Within r²SCAN, AgCu2GeSe4 (I-42m) is found to have a field gradient Vzz (Ge) of -0.69 ×10²¹ V/m², a field gradient's asymmetry (Ge) of 0.00, a quadrupole coupling size (Ge) of 3.26 MHz, a highest NQR line (Ge) of 0.544 MHz, a field gradient Vzz (Se) of 27.5 ×10²¹ V/m² and a field gradient's asymmetry (Se) of 0.05.

CaRhZr (#129) was studied in r²SCAN, where its resistivity times mean free path along worst axis equals 41.3 ×10⁻¹⁶ Ω m².

Within r²SCAN, AmBa2O6Y (#225) is found to have a calculated band gap of 1.71 eV.

Within r2SCAN+rVV10, Ca3Cl8Li2 (#64) is found to have an energy above hull of 36 meV/atom, a cohesive energy of 4.13 eV/atom and a density of 2.12 g/cm³.

InLaNY2 (#123) was studied in r²SCAN, where its colour CIELAB (L*) equals 76, its colour CIELAB (a*) equals 1, its colour CIELAB (b*) equals 1 and its colour CIELAB (C*) equals 1.

C19H16FN3O (#2) was studied in HSE06, where its calculated band gap equals 3.39 eV.

Within r2SCAN+U shifted to the HSE06 gap, F6H8N2NaV (#12) is found to have a refractive index at 589 nm (at 43° from a) of 1.45, a refractive index at 589 nm (along b) of 1.48 and a refractive index at 589 nm (at 10° from c) of 1.49.

Sc3Mn3Ge2Si (P-62m) was studied in r²SCAN, where its states at the Fermi level equals 0.57 per eV per atom.